r2SCAN + SOC run on tetragonal Zr3Mn2Fe (P4/mmm, No. 123) finished: magnetocrystalline energy = 0.19 meV per magnetic atom
r2SCAN + SOC run on orthorhombic W3Cr13 (Amm2, No. 38) finished: magnetocrystalline energy = 0.14 meV per magnetic atom
r2SCAN + SOC run on monoclinic Ni3Pt2 (Pm, No. 6) finished: magnetocrystalline energy = 0.16 meV per magnetic atom, magnetic anisotropy field HK = 5.3 T